{"formula": "clean Si(100)-p(2×2) surface with asymmetric dimers", "case": "N atom (bonded to 2 C and Si) of intact adsorbed SiH(NMe2)3, 0.85 nm⁻² coverage", "xc": "HSE06 ΔSCF on r²SCAN+rVV10 geometries", "remark": "not checked against measurements; at best metastable, as a reacted form is lower", "ΔBE(N 1s) vs. N bonded to 2 C and Si in SiH(NMe2)3(g) [eV]": 1.65}
{"formula": "monoclinic InGaZnO4", "sg": "P2/m", "case": "Ga(Zn)-N(O), Ga and Zn ordered in rows, charge 0, on the O site with 2 Ga at 1.89 to 1.90 Å and 2 Zn at 1.99 to 2.34 Å, atom: N with 3 Ga at 1.89 to 2.00 Å and 1 Zn at 1.96 Å, part of the defect", "xc": "HSE06 ΔSCF on r²SCAN geometries", "remark": "such values missed their lab check", "N 1s core-level shift with respect to N_O in the -1 charge state [eV]": 0.97}
{"formula": "AlN", "case": "B(Al)-H(i), charge +1, atom: N with 1 B at 1.53 Å and 3 Al at 1.95 to 1.99 Å, 1.5 Å from the defect", "xc": "r²SCAN ΔSCF", "remark": "such values missed their lab check", "N 1s BE shift vs. pristine crystal [eV]": 1.37, "N 1s BE shift due to initial-state effects, relative to the perfect lattice [eV]": 1.47, "final-state term of the N 1s CLS (referenced to the defect-free bulk) [eV]": -0.10}
{"formula": "hydroxylated monoclinic ZrO2(-111) surface (4.5 bridging OH/nm²)", "case": "N atom (in C11H24HfN3; bonded to 2 C and Hf; N-C 1.44 to 1.45 Å, N-Hf 2.04 Å) of reacted HfCp(NMe2)3 (turned into C11H24HfN3 (with H from the slab, on O)), 0.75 nm⁻² coverage", "xc": "HSE06 ΔSCF on r²SCAN+rVV10 geometries", "remark": "not checked against measurements; other products may be lower", "ΔEB(N 1s) relative to N bound to one Hf and 2 C in gaseous (C5H5)Hf[N(CH3)2]3 [eV]": -0.24}
{"formula": "clean Ir(111)", "case": "N atom (bonded to 2 C and Zr, and to Ir of the surface; one of 3 alike) of intact adsorbed ZrCp(NMe2)3, 0.98 nm⁻² coverage", "xc": "PBEsol ΔSCF on r²SCAN+rVV10 geometries", "remark": "not checked against measurements; at best metastable, as a reacted form is lower", "shift in nitrogen 1s binding energy from that of nitrogen bonded to 2 C and Zr in gaseous cyclopentadienyl tris(dimethylamino)zirconium, after addition of the adsorbate-free surface's work function [eV]": 1.55}
{"formula": "Si3N4/Al0.25Ga0.75N stack with interfaces on the polar Al0.25Ga0.75N faces", "case": "N atom (bonded to 1 N at 1.61 Å and 2 Si at 1.69 to 1.78 Å; 0.0 Å from the defect's centre; 3.5 Å into the amorphous Si3N4 from the interface at the metal face (0001) of Al0.25Ga0.75N) at an N dangling bond (backed by two Si) (charge +1; 3.5 Å into the amorphous Si3N4 from the interface at the metal face (0001) of Al0.25Ga0.75N) in a stack", "xc": "r²SCAN ΔSCF on HSE06 geometries", "remark": "atoms' shifts narrowly missed their lab check; one small model of the interface; includes this model's interface dipole", "N 1s BE shift (reference: mean line position inside defect-free Al0.25Ga0.75N) [eV]": 1.50}
{"formula": "h-BN", "sg": "P63/mmc", "case": "N(B), at the measured lattice, charge 0, atom: N with 3 B at 1.44 Å, 3.0 Å from the defect", "xc": "HSE06 ΔSCF on r²SCAN geometries", "remark": "such values missed their lab check", "N 1s BE shift vs. pristine crystal [eV]": -0.17}
{"formula": "α-cristobalite SiO2(101) with 4.9 single silanols per nm²", "case": "N atom (in F4H2NW; bonded to 2 H and W) of the adsorbed product of the step O-WF5* + NH3 → O-WF4(NH2)* + HF (earlier: WF6 binds at O-H and loses F as HF), coverage 0.61 per nm²", "xc": "HSE06 ΔSCF on r²SCAN+rVV10 geometries", "remark": "not checked against measurements; the product may have lower forms", "ΔBE(N 1s) vs. gas-phase NH3 (reference N bonded to 3 H) [eV]": -0.70}
{"formula": "SiO2 on Si3N4", "case": "N atom (bonded to 3 Si at 1.71 to 1.79 Å; 3.1 Å from the defect's centre; 3.9 Å into the amorphous Si3N4 from the interface) at an N vacancy (charge +1; 5.8 Å into the amorphous Si3N4 from the interface) in a stack", "xc": "HSE06 ΔSCF", "remark": "atoms' shifts narrowly missed their lab check; one small model of the interface; atoms move off their sites; not converged with the cell's size", "N 1s CLS vs. mean BE inside defect-free a-Si3N4 [eV]": -0.10}
{"formula": "β-Si3N4(0001) (6.0 NH2/nm², 6.0 NH/nm²)", "case": "N atom (in C2H7NSi; bonded to 2 C and Si) of the adsorbed product of the step N-H* + N-SiH(NMe2)2* → (N)2SiH(NMe2)* + HNMe2 (earlier: SiH(NMe2)3 binds at N-H and loses NMe2 as HNMe2), 0.67 nm⁻² coverage", "xc": "PBEsol ΔSCF on r²SCAN+rVV10 geometries", "remark": "not checked against measurements; the product may have lower forms", "ΔBE(N 1s) vs. N bonded to 2 C and Si in SiH(NMe2)3(g) [eV]": -1.38}
{"formula": "germanium (100) surface in the 2×1 reconstruction with one hydrogen atom bonded to each dimer atom", "case": "N atom (in C6H18HfN3; bonded to 2 C and Hf; one of 3 alike) of the adsorbed product of the step Ge-H* + Hf(NMe2)4 → Ge-Hf(NMe2)3* + HNMe2, 0.78 nm⁻² coverage", "xc": "r²SCAN ΔSCF on r²SCAN+rVV10 geometries", "remark": "not checked against measurements; the product may have lower forms", "N 1s XPS peak shift in binding energy, with N bonded to 2 C and one Hf in vapor-phase Hf(NMe2)4 set to zero [eV]": -0.02, "initial-state contribution to the N 1s core-level shift relative to N bonded to 2 C and Hf in gas-phase Hf(NMe2)4 [eV]": 1.27, "ΔBE_final-state(N 1s) vs. N bonded to 2 C and Hf in Hf(NMe2)4(g) [eV]": -1.29}
{"formula": "amorphous Al2O3 layer between (001)-oriented TaN electrodes with an additional 4.8 oxygen atoms per square nanometre", "case": "N atom (bonded to 5 Ta at 2.07 to 2.34 Å; 2.3 Å from the defect's centre; 4.0 Å into the electrode from the electrode's outer plane) at interstitial O (3.3 Å into the electrode from the electrode's outer plane) in a stack", "xc": "PBEsol ΔSCF on r²SCAN geometries", "remark": "atoms' shifts narrowly missed their lab check; one small model of the interface; the stack has a lower, rebuilt form; includes a wider rearrangement of the stack", "N 1s core-level shift (CLS) referenced to the same atom in the defect-free cell [eV]": -1.02, "N 1s ΔBE, initial-state part (with defect minus without, same atom) [eV]": -1.03, "final-state term of ΔEB(N 1s) relative to the same atom in the defect-free model [eV]": 0.01}
{"formula": "clean TiN(100) surface", "case": "N atom (bonded to 3 C; one of 2 alike) of intact adsorbed 1,3-dimethylimidazol-2-ylidene, 0.86 nm⁻² coverage", "xc": "r²SCAN ΔSCF on r²SCAN+rVV10 geometries", "remark": "not checked against measurements; the hole is probably overscreened in this small cell", "core-level N 1s binding-energy shift (relative to N bonded to 3 C in gaseous IMe, after adding the adsorbate-free surface's work function) [eV]": -1.41, "final-state (screening) part of the N 1s shift (relative to N bonded to 3 C in gaseous IMe, after adding the adsorbate-free surface's work function) [eV]": -2.76}
{"formula": "wurtzite GaN", "sg": "P63mc", "case": "Se on N's site, charge +1, atom: N with 4 Ga at 1.91 to 1.96 Å, 3.3 Å from the defect", "xc": "HSE06 ΔSCF on r²SCAN geometries", "remark": "such values missed their lab check", "N 1s BE shift vs. pristine crystal [eV]": 0.46}
{"formula": "bare RuAl(110)", "case": "N atom (bonded to 2 H and C, and to Ru of the surface) of intact adsorbed tBuNH2, coverage 1.00 per nm²", "xc": "PBEsol ΔSCF on r²SCAN+rVV10 geometries", "remark": "not checked against measurements", "core-level N 1s binding-energy shift (relative to N bonded to 2 H and C in gaseous tBuNH2, after adding the adsorbate-free surface's work function) [eV]": 0.00}
{"formula": "clean NiAl(110) surface", "case": "N atom (bonded to 2 H and C, and to Al of the surface) of intact adsorbed aniline, 1.08 nm⁻² coverage", "xc": "RPBE ΔSCF on r²SCAN+rVV10 geometries", "remark": "not checked against measurements", "core-level N 1s binding-energy shift (relative to N bonded to 2 H and C in gaseous aniline, after adding the adsorbate-free surface's work function) [eV]": -0.09}